Formula	Space group	System	Theory	Remark	Result
AuPtRuV	Pmmm	biaxial ε∥ = +1.5%, (100) plane	SOGGA	-	N(E) within ~0.2 eV of EF 0.980 states/eV per atom; average band velocity magnitude at EF 2.735 10⁵ m/s; spin polarisation of the electronic states near the Fermi level 47.26 %; maximum spin magnetic moment on a single atom 0.800 μB; elastic strain energy 6.433 meV per atom; average of the two in-plane principal stresses (tension taken as positive) 4.828 GPa
Au4CaP2	R-3m	-	rMS-RPBEl	doubtful: it includes the strain energy of another functional's geometry	enthalpy of formation -0.23 eV per atom